r²SCAN gives Ni3Cu (space group P-6m2) a fractional change in magnetic moment per fractional change in volume of 1.44 and a bulk modulus B of 194 GPa.